Calculated properties

MoZr2N3 in C2/m, No. 12 by r2SCAN => density of states within about 0.4 eV of the Fermi energy 0.304 states/eV per atom
InPd2Y2, slab model of the (100) surface, about 8 Å thick, with Cu for the outermost Pd by HSE06 => electron work function 3.33 eV
SnCe in P6_3/mmc, No. 194, (10-10) surface plane, 11.3 Å film by HSE06 => calculated band gap 0.00 eV
Pt4W in I4/m, No. 87, (1 1 0) surface plane, 13.2 Å film by HSE06 => density of states within about 0.2 eV of the Fermi energy 0.523 states/eV per atom
Al4InSb5 in Imm2, No. 44 by r2SCAN => V/N 30.6 Å3/atom
MgCa4Sr, slab model of the (110) surface, about 8 Å thick (on the ordered crystal's own axes), with Cd for the outermost Ca by r2SCAN => electron work function 3.02 eV
As2Se3 in C2/m, Re substituting for As (6-fold site), 1 in 12 by rVV10 => substitution energy 1.00 eV
Pd10CaBa in Pmmm, No. 47, neutral Pd vacancy (site 4 of 5), 24-atom cell, from the pure elements by MACE-MPA-0 (machine-learned potential) => energy of formation 0.72 eV